Computed values

DFT-PBE gives Pd2Ni2SiGe3 [Pm] (remark: doubtful: it includes the strain energy of another functional's geometry) a formation energy of -0.38 eV per atom. PW91 gives HfNbN2 [#123] (remark: doubtful: it includes the strain energy of another functional's geometry) a formation energy of -1.57 eV per atom. DFT (r2SCAN) predicts that ordered Sn0.5Si0.5O2 [#109] (remark: doubtful: it includes the strain energy of another functional's geometry) has a formation energy of -2.26 eV per atom. PET-OMat-S+D3(BJ) (machine-learned potential) gives LuScAlN3 [#44] a formation energy of -1.73 eV per atom. DFT-PBE gives ordered LiTa0.5Nb0.5O3 [#12] (remark: doubtful: it includes the strain energy of another functional's geometry) a formation energy of -2.62 eV per atom. DFT-PBEsol predicts that RbBrF6 [R-3] has a formation energy of -1.61 eV per atom. PW91 predicts that TaW [#166] has a formation energy of 0.32 eV per atom. DFT-PBEsol gives MgBeSe2 [R-3m] a formation energy of -0.75 eV per atom. DFT (r2SCAN) gives BaTe3 (barium tritelluride) [#113] a formation energy of -1.07 eV per atom. DFT (LDA) gives rock-salt SiC [Fm-3m] (remark: doubtful: it includes the strain energy of another functional's geometry) a formation energy of 0.43 eV per atom. Experiment gives SiC (3C, F-43m) a formation enthalpy of -62.7 kJ/mol (298 K). DFT-PBE gives YFe2B2 [#139] a formation energy of -0.44 eV per atom. DFT-PBEsol gives Pt3NiGe2Si2 [#6] a formation energy of -0.57 eV per atom. DFT (LDA) gives Al3V3N8 [#174] (remark: doubtful: it includes the strain energy of another functional's geometry) a formation energy of -1.35 eV per atom. DFT-PBE predicts that NiAsTe [#71] (remark: doubtful: it includes the strain energy of another functional's geometry) has a formation energy of 0.05 eV per atom. RPBE gives LaYFe2O6 [#123] (remark: doubtful: it includes the strain energy of another functional's geometry) a formation energy of -2.20 eV per atom. DFT-PBEsol gives ordered NaCl0.5I0.5 [#166] a formation energy of -1.62 eV per atom.